Calculated properties

formula; space group; system; theory; remark; result
magnesium oxide (MgO); #225; Li(Mg)–V(Mg) pair, defect charge 0, electron spin 1/2, point symmetry close to C_2v; r2SCAN on HSE06 geometries; -; "N↑ − N↓ summed over all Li atoms 0.01 electrons; N↑ − N↓ summed over all Mg atoms -0.01 electrons; N↑ − N↓ summed over all O atoms 1.00 electrons"
Ca/Ta co-substituted Pca2₁ Hf0.5Zr0.5O2 (Ca on 6.25% of cation sites, Ta on 12.5% of cation sites); -; zero stress, single Hf13Zr13Ta4Ca2O64 SQS, lowest-energy unconstrained switching path found, 32 f.u. reversed; r2SCAN+rVV10; not checked against measurements; activation barrier for ferroelectric switching 40.3 meV per formula unit
AlN(10-10), with one F on each top Al and one H on each top N; -; "surface F atom (bonded to Al, and to Mo of the adsorbate; level with the adsorbate-free surface's top heavy atom; one of 2 alike) beside intact adsorbed MoO2Cl2, areal coverage of 1.08 per square nanometer"; HSE06 ΔSCF on r2SCAN+rVV10 geometries; its lab check passed, but had no case like this; F 1s core-level binding energy (CLBE, from the surface's pre-adsorption vacuum level, aligned to one measured peak) 691.95 eV
amorphous Si40C44H60 (SiC:H, [H] = 42 at.%); -; reaction Si-CH3 + HBr → Si-Br + CH4 of one molecule with one Si-CH3 bond, at one 1.89 Å bond picked as typical, with the attacked Si bonded to 3 C and 1 Si, and the leaving C to 3 H and 1 Si at angles of 107°, 107° and 119° to the bond, with the molecule beside it, before it reacts; r2SCAN+rVV10; the glass is a bond-switching model; "Si(attacked)–C(leaving) distance 1.89 Å; r(Si_attacked–Br_molecule) 6.91 Å; separation of the migrating hydrogen from the molecule-derived bromine 1.45 Å; interatomic distance between the departing C and the migrating H 5.65 Å"
HCOO/Rh(111) with 1.3 acac nm⁻² preadsorbed; -; 1.57 nm² cell, acac: acetylacetonate; rev-vdW-DF2; -; "net Bader charge of the adsorbate -0.54 e; work function change upon adsorption, ΔΦ -0.08 eV; highest adsorbate normal-mode frequency (harmonic approximation) 2930 cm^-1"
(110) face of GaAs with no preadsorbed species; -; "etch step (*As)2(*AsH)GaCl → the surface without it + GaCl(g) (GaCl leaving; once the site has reacted with 1 HCl), simulation cell of 1.35 nm²"; HSE06-D3(BJ)//r2SCAN+rVV10; "a structure isn't fully relaxed; it's only for a move to another site; its electronic state is in doubt; its k-points omit Γ, so the gap may be too wide; the saddle may be that of another motion"; calculated Eg of the thin slab at the TS, surface states included 0.41 eV
low-cristobalite SiO2(101) (single-silanol coverage: 4.9 nm⁻²); -; "band of the O-H stretch of weakly hydrogen-bonded OH bonded to Si (the higher in wavenumber of 2 such; 2 modes per cell) at the reacting site before the step O-H* + Ir(EtCp)(cod) → O-Ir(cod)* + EtCpH (cod = 1,5-cyclooctadiene), in-plane cell area of 1.6 nm²"; rev-vdW-DF2; such values missed their lab check in r2SCAN+rVV10; intensity-weighted average harmonic wavenumber 3622 cm^-1
amorphous In-Zn oxide (In:Zn = 1:5); -; O atom (bonded to 4 Zn at 1.97 to 2.00 Å), defect-free, quenched sample 5; LAK on r2SCAN geometries; "such values missed their lab check; a learned potential made the glass; the sign means little, as η is near 1"; ¹⁷O quadrupole coupling C_Q (eQV_zz/h) 2.05 MHz
diamond cubic Si; Fd-3m; Ge on Si's site next to interstitial F, net spin 1 μB at charge 0 and 0 μB at charge -1, in a metastable form at charge -1; DFT (r2SCAN); "one charge is never the lowest (negative U); it has rearranged away from the named sites; the pair isn't bound at some charges; one charge would lose its carrier to a band"; "mass-weighted displacement ΔQ between charge states 0 and -1 2.42 amu^½ Å; maximum atomic displacement between charge states 0 and -1 0.25 Å"
silicon-doped In2O3 (Ia-3) containing 4.8×10²⁰ cm⁻³ of substitutional Si_In (1.56% of that sublattice); -; neutral dopant in a periodic supercell, site coordinated by 6 O, undoped r2SCAN lattice parameters, site symmetry -3, without SOC; DFT (r2SCAN); "the same calculation in HSE06 missed its lab check; another form is close in energy, and other methods may prefer it"; calculated doped-minus-undoped band gap difference using the host-like band edges -0.046 eV
O vacancy in the near-interface region of SiO2 on polar-face GaN; -; 1.1 Å into the amorphous SiO2 from interface 2, the N face, (000-1), of GaN against SiO2, total charge 0, reaction: Si-Si + HF → Si-F + H-Si; hybrid DFT (HSE06); "one path at one site in one model; not checked against measurements"; "energy of the initial state with respect to the neutral site plus free HF -0.30 eV; EFS − E(site⁰) − E(HF, gas) -0.15 eV"
Si–C scission (cluster: Si(OH)3-CH3, model for: low-k OSG, etchant: aq. OH⁻); -; +1 explicit H2O, [etchant] = 1 M, associative route; ωB97M-V/C-PCM//B3LYP-D4; "this method missed its lab check; with so few waters the separated reactants lie too high, so the etchant seems too reactive"; "Gibbs free energy of the reactant complex relative to the separated reactants at 25 °C -26.2 kJ mol⁻¹; Gibbs free energy of the first transition state (Si-O bond formation and H transfer) relative to the separated reactants at 25 °C 17.3 kJ mol⁻¹; ΔGIM relative to the sum of the isolated reactants (adduct intermediate, T = 25 °C) -0.9 kJ mol⁻¹; ΔG(25 °C) for separated reactants → TS2 (2 H transfers accompanying Si–C cleavage) 80.4 kJ mol⁻¹; ΔG(separated reactants → product complex) at 25 °C -120.1 kJ mol⁻¹"
the gas-phase ligand exchange Ti(N(CH3)2)3Cp + AlH3 → TiH(N(CH3)2)3 + AlH2Cp; -; -; PW6B95-D3(BJ)//ωB97X-D3(BJ); not checked against measurements; ΔH of reaction at 298 K 60.0 kJ mol⁻¹
amorphous In-Ga oxide (In:Ga = 1:5); -; "Ga atom (neighbours O at 1.84, 1.85 and 1.87 Å; H at 1.58 Å; nearest metal Ga at 2.90 Å; 1.58 Å from the defect) at an O vacancy with one H 3.0 Å away (charge -1; as H on metal; the missing O was bonded to 3 Ga; the metals nearest to the vacant site are Ga at 1.4 Å, Ga at 1.7 Å, Ga at 2.2 Å, Ga at 3.5 Å and Ga at 3.5 Å)"; r2SCAN ΔSCF; "not checked against measurements; a learned potential made the glass; metals trap two of the electrons, and in HSE06 such forms are almost never as stable as charge +1; includes a lasting rearrangement of the glass; without the cell's charged background, about 0.2 eV higher per unit of positive charge"; Ga 2p BE shift vs. mean Ga BE of the defect-free film -0.12 eV
dimerized Ge(100)-(2×1) with one terminal Ge-H bond per dimer atom; -; etch step (*Ge)2(*GeH)Ge• + HF(g) → (*Ge)2(*GeH)GeF + H(g) (the dangling bond taking F from HF), simulation cell of 1.28 nm²; r2SCAN+rVV10; -; change in supercell dipole along the outward surface normal, from the pre-reaction surface to the post-reaction surface free of gaseous products -0.20 e Å
(11-20) face of 4H-SiC, initially bare, after adsorbing 3.7 HBr per square nanometre; -; removal of one surface atom as SiBr(g), surface area of 1.07 nm² per cell; r2SCAN+rVV10; "not checked against measurements; an upper bound"; energy cost of removal at the easiest site found, with any ligands abstracted from the surface 7.87 eV
the reaction 3 Al(C2H5)3(g) + Ni(CH2CHCH2)2(g) → NiAl(s) + 2 Al(CH2CHCH2)(C2H5)2(g) + 5 C2H4(g) + 5/2 H2(g); -; -; ωB97M-V with measured sublimation enthalpies and rev-vdW-DF2's formation energy of the solid; this method missed its lab check; reaction enthalpy at 298 K 1.34 eV
sapphire (alumina); -; Mg(Al)–Zn(Al) pair, charge 0, spin 1, about C1 symmetry, nucleus: O with 3 Al at 1.85 to 1.98 Å and 1 Zn at 1.93 Å, 2.89 Å from the atom with the most spin; hybrid DFT (HSE06); -; "oxygen-17 hyperfine interaction tensor eigenvalue closest to zero 1.66 MHz; ¹⁷O HFC principal value Aii (second largest in magnitude) 3.19 MHz; largest-magnitude principal value of the ¹⁷O hyperfine tensor -38.5 MHz; core contribution to the ¹⁷O Fermi contact term 11.8 MHz"
IrO2; P42/mnm; Co migration by the vacancy mechanism, on Ir's site, paired with a vacancy of Ir; PBEsol on r2SCAN geometries; -; magnetic moment of Co in the lowest-energy state 0 μ_B
single tungsten adatom on Al(111) whose surface layer is a quarter Ge; -; -; r2SCAN+rVV10; "this method missed its lab check on metal adatoms; the adatom is metastable, as it's lower once it enters or rearranges the surface; functionals disagree on its spin; the added element's arrangement is assumed"; atomic adsorption energy with respect to the isolated atom (negative means binding) -4.054 eV
monoclinic HfO2; P21/c; Sc on Hf's site next to Ta on Hf's site, charge -1, spin 1/2, about C1 symmetry, nucleus: O with 3 Hf at 2.13 to 2.25 Å and 1 Ta at 2.18 Å, 2.18 Å from the atom with the most spin; r2SCAN on HSE06 geometries; the sign means little, as η is near 1; ¹⁷O nuclear quadrupole coupling e²Qq/h 1.03 MHz
amorphous multicomponent oxide with In, Ga and Zn cations in a mole ratio of 1:2:1; -; "O atom (bonded to 1 In, 1 Ga and 1 Zn; 3.29 Å from the defect) at interstitial H (charge +1; as a hydroxyl; nearest metals Ga at 2.3 Å, In at 2.6 Å, Ga at 2.8 Å, Ga at 2.8 Å and Ga at 2.9 Å)"; LAK on r2SCAN geometries; "such values missed their lab check; a learned potential made the glass"; ¹⁷O quadrupole coupling C_Q (eQV_zz/h) 4.87 MHz
bare Mo(110) surface; -; ordered monolayer of the carboxylic acid C12H22O2 (R-COOH → RCOO* + ½ H2, R = undec-10-enyl), 4.77 × 10¹⁴ molecules/cm², 1 per cell; rev-vdW-DF2; not checked against measurements; Φ_bare 4.83 eV
hafnium carbide (HfC); #225; B(i) defect, B at the most stable site, with 3 C and 1 Hf neighbors, relative to α-rhombohedral boron; RPBE on rescaled r2SCAN geometries; not checked against measurements; solution energy E_sol excluding zero-point energy 2.80 eV